DFT results

1. SnGe₄CSi₁₄ (P1, no. 1): r²SCAN+SOC hole mass (harmonic mean over directions) 0.219 m_e
2. Ag4Al3InTe8 (C2): PBE hole mass (harmonic mean over directions) 0.203 m_e, energy of mixing from AgInTe2 and AgAlTe2 in the I-42d structure 2.644 meV/atom
3. InP₃O₉ (Cc, no. 9): LDA (remark: doubtful) hole mass (harmonic mean over directions) 2.729 m_e
4. BiSbTe₃ (R3m, no. 160), nanosheet, thickness of 3 layers: r²SCAN+rVV10 hole mass (harmonic mean over directions) 0.564 m_e
5. HfSSe (C2/m, no. 12), nanosheet, thickness of 5 layers: LDA hole mass (harmonic mean over directions) 0.176 m_e
6. AgP2SbSe6 (C2), sheet, 2 layers: PBE hole mass (harmonic mean over directions) 0.958 m_e
7. Cd₄Se₂STe (Pmm2, no. 25): WC hole mass (harmonic mean over directions) 0.142 m_e
8. K2MgZnF6 (Fm-3m): r²SCAN (remark: doubtful) hole mass (harmonic mean over directions) 4.761 m_e
9. Al₃InP₂As₂ (Fmm2, no. 42): r²SCAN hole mass (harmonic mean over directions) 0.276 m_e
10. BiSb₃Se₆ (Cm, no. 8): GLLB-SC hole mass (harmonic mean over directions) 0.273 m_e
11. GaTeCl (Pnnm, no. 58), nanosheet, 1-layer: LDA hole mass (harmonic mean over directions) 0.318 m_e
12. Zn₃CdSe₂STe (Pmm2, no. 25): PBE (remark: doubtful) hole mass (harmonic mean over directions) 0.210 m_e
13. Y2AlInN4 (Pmm2): PBE (remark: doubtful) hole mass (harmonic mean over directions) 0.550 m_e
14. Mg₂Zn₂Te₃Se (R3m, no. 160): PW91 hole mass (harmonic mean over directions) 0.299 m_e
15. SiTeS (I2₁2₁2₁, no. 24): mBJ hole mass (harmonic mean over directions) 0.905 m_e
16. Ga₄Se₃S₃ (P1, no. 1): PBE+D4 hole mass (harmonic mean over directions) 0.405 m_e
17. Al₅InP₆ (Cm, no. 8): PBE hole mass (harmonic mean over directions) 0.329 m_e
18. In3Al2BN6 (P31m): TPSS hole mass (harmonic mean over directions) 0.317 m_e
19. K₄CdAsP (R3m, no. 160): r²SCAN+D3(BJ)-ATM hole mass (harmonic mean over directions) 2.179 m_e
20. MgSn₂GeO₄ (Pm, no. 6), nanosheet, thickness of 2 layers: r²SCAN+rVV10 hole mass (harmonic mean over directions) 1.079 m_e
21. MgZn3Si4O12 (C2): PBE (remark: doubtful) hole mass (harmonic mean over directions) 2.975 m_e
22. BiAs₂SbSe₃Te₃, nanosheet: PBEsol hole mass (harmonic mean over directions) 0.353 m_e, energy of mixing from Bi3SbSe3Te3 and As3SbSe3Te3 as such sheets 6.214 meV/atom
23. Sn₄SSe₇ (Pm, no. 6): PBE+D3(BJ) hole mass (harmonic mean over directions) 0.664 m_e
24. PbSi₅C₆ (Cm, no. 8): LDA hole mass (harmonic mean over directions) 0.641 m_e
25. Sc2BiAlO6 (R-3): revPBE hole mass (harmonic mean over directions) 2.537 m_e
26. SnGeSe₂ (P2₁/m, no. 11), nanosheet, thickness of 2 layers: rev-vdW-DF2 hole mass (harmonic mean over directions) 0.263 m_e
27. In₂Al₂GaAs₅ (C2, no. 5): PBE+D3(BJ) hole mass (harmonic mean over directions) 0.125 m_e
28. Li₆SbAs (Amm2, no. 38): PBEsol hole mass (harmonic mean over directions) 0.445 m_e, energy of mixing from Li3Sb and Li3As in the P63/mmc structure 9.644 meV/atom
29. Zn₂SnSiN₄ (Pc, no. 7): r²SCAN hole mass (harmonic mean over directions) 0.913 m_e
30. Sc₃GaBAlN₆ (Cm, no. 8): PBEsol hole mass (harmonic mean over directions) 0.681 m_e
31. ZnIn₂TeSe₃ (Cm, no. 8): PBE+D3(BJ) hole mass (harmonic mean over directions) 0.190 m_e, energy of mixing from ZnIn2Se4 and ZnIn2Te4 in the I-42m structure 7.180 meV/atom
32. Hf₃S₄Se₂ (Cm, no. 8): PBE+D3(BJ) hole mass (harmonic mean over directions) 0.313 m_e